diamond cubic silicon (Fd$\bar{3}$m), defect pair of Se on a lattice site and a Cl interstitial, charge 0, spin 1/2, about Cs symmetry, nucleus: Si with 4 Si at 2.36 to 2.37 Å, 5.84 Å from the atom with the most spin, mean of 2 alike by HSE06 hybrid DFT (remark: probably depends on the cell's size; sensitive to the k-mesh; the isotropic part lacks core polarization) => isotropic hyperfine interaction with the ²⁹Si nucleus -21.6 MHz, ²⁹Si dipolar hyperfine coupling T (A∥ = a$_{iso}$ + 2T) -0.20 MHz
4H-silicon carbide, Mo interstitial, 4H polytype, charge +1, spin 1/2, about C3v symmetry, nucleus: Si with 4 C at 1.88 to 1.89 Å, 3.67 Å from the atom with the most spin, mean of 3 alike by DD-PBE0 on HSE06 geometries (remark: the isotropic part lacks core polarization) => isotropic hyperfine interaction with the ²⁹Si nucleus -10.2 MHz, ²⁹Si dipolar hyperfine coupling T (A∥ = a$_{iso}$ + 2T) -1.20 MHz